Computed values

* t-phase ZrO2 (P42/nmc) with 3.12% Mg (cation-site basis) and 1.56% compensating O vacancies (O-site basis), clamped to the polar phase's (001) plane at 0% biaxial strain, in its own lowest orientation, one quasi-random Zr31MgO63 cell: r²SCAN+rVV10 average Born effective charge of Mg 2.31 e, average Born effective charge of Zr 5.39 e, average Born effective charge of O -2.69 e
* HfO2 (polar orthorhombic Pca2₁) doped with Mg on 3.12% of the cation sublattice and charge-balanced by vacancies on 1.56% of O sites, (001) film at +1% biaxial strain, one quasi-random Hf31MgO63 cell: r²SCAN+rVV10 average Born effective charge of Mg 2.26 e, average Born effective charge of Hf 5.16 e, average Born effective charge of O -2.58 e
* monoclinic (P21/c) Hf0.5Zr0.5O2 with Mg on 3.12% of the cation sites and compensating vacancies on 1.56% of the O sites, clamped to the polar phase's (001) plane at +2% biaxial strain, in its own lowest orientation, one quasi-random Zr16Hf15MgO63 cell: r²SCAN+rVV10 average Born effective charge of Mg 2.26 e, average Born effective charge of Hf 5.15 e, average Born effective charge of Zr 5.23 e, average Born effective charge of O -2.59 e